Task: estimate the r2SCAN+rVV10 result for the etch step (*N)SiF3 + ClF3(g) → *N(ClF2) + SiF4(g) (ClF3 breaking the last Si-N back bond; once the site has reacted with 2 HF) on amorphous Si3N4 with surface concentrations [F] = 4.3 nm⁻² and [NH] = 4.3 nm⁻² (Si center with bond distances of 1.57, 1.58 and 1.58 Å to F and 1.67 Å to N before reaction, 1.67 Å bond cleaved, 1.16 nm² simulation cell) (remark: not checked against measurements; one patch of a glass that a learned potential made; one site of one small amorphous model; the surface is metastable, as it has a lower form).
Answer: adsorption energy before reaction (negative if bound) -0.64 eV

Q: What does HSE06-D3(BJ)//r2SCAN+rVV10 give for the reaction O-GaEt2* + N2O → O-GaEt(OEt)* + N2 (oxidant's insertion; following O-H* + GaEt3 → O-GaEt2* + C2H6; the grafted Ga is bonded to one O and one OH of the surface) on α-cristobalite SiO2(101) surface with 4.9 single silanol groups/nm² (slab area 1.63 nm² per cell) (remark: not checked against measurements)?
A: The adsorption energy before reaction (negative if bound) is -0.25 eV, the reaction energy (from the separated reactants to the separated products) is -3.24 eV, the reaction energy (from the separated reactants to the adsorbed products, before desorption) is -3.38 eV and the desorption energy of the gaseous product is 0.14 eV.

Q: What does r2SCAN+rVV10 give for the reaction SbCl3(g) → SbCl2* + Cl* (dissociative adsorption; SbCl2 goes to the Si rest atom and Cl to the Si adatom) at an adatom and the nearest rest atom (bare Si and bare Si) on clean silicon (111) surface with a 2×2 array of adatoms (periodic surface cell, 1.54 nm²) (remark: not checked against measurements)?
A: The adsorption energy before reaction (negative if bound) is -0.84 eV and the reaction energy (from the separated reactants to the product, at the best site found) is -2.70 eV.

Task: estimate the HSE06-D3(BJ)//r2SCAN+rVV10 with a ωB97M-V cluster correction result for the etch step (*Ge)2(*GeH)GeCl + HCl(g) → (*Ge)2GeCl2 + *GeH2 (HCl breaking the Ge-Ge dimer bond) on Ge(100)-(2×1), with one H on each dimer atom (1.28 nm² cell) (remark: not checked against measurements).
Answer: adsorption energy before reaction (negative if bound) -0.24 eV and reaction energy (from the separated reactants to the product) -0.12 eV